DFT results

Compound, System, Theory, Remark, Shortest adsorbate–surface N–Sr distance [angstrom], Maximum adsorption-induced Si–N bond length change [angstrom], Maximum adsorption-induced C–N bond length change [angstrom], Maximum adsorption-induced Si–C bond length change [angstrom]
"SiMe3(NMe2) adsorbed on bare tetragonal SrTiO3(001), SrO-ended", "coverage 0.83 per nm², intact", r2SCAN+rVV10, the real surface's reconstruction is left out, 2.83, 0.027, 0.018, -0.012